Computed values

crystal	method	remark	result
Ti₂Se (100)/beryllium sulfide (110) interface	r²SCAN+rVV10 with HSE06 band edges	this method failed a lab check: a barrier's change between two metals on one substrate	electron barrier 1.40 eV; hole barrier 2.68 eV
P63/mmc Be(0001) on F-43m ZnS(100), fit 2	r²SCAN+rVV10	-	shortest distance across 2.01 Å; interface dipole -0.865 eV